First-principles data

Formula  Space group  System  Theory  Result
C15 HfNi2  -  iridium at the nickel position (Ir_Ni), substitution level 1/16  DFT-PBE  mean density of states in a window of roughly ±0.4 eV centred on EF 0.782 states/eV per atom
Na2LiRh3O6  C2/m  neutral Na vacancy, 36-atom cell  DFT-r2SCAN  M_tot per cell 1 μB; largest local spin magnetic moment μ_spin 0.084 μB